Computed values

bare Mo(110) versus amorphous SiO2 with 4.1 OH per nm², initial uptake of MoO2Cl2 after the inhibitor trimethoxy(phenyl)silane (100 Pa; a full layer wherever it stays), precursor at 10 Pa
functional: transition-state theory on optB88-vdW//r2SCAN+rVV10 (no better than guessing on published processes)
remark: r2SCAN+rVV10 missed its lab check on sticking probabilities; first steps on ideal surfaces, not a film's selectivity; one patch of a glass that a learned potential made; the slab has a lower form; this approach missed its lab check on selectivity; uptake on Mo(110) may be too high
decadic logarithm of the uptake rate ratio r(Mo(110))/r(SiO2) at 250 °C: 2.9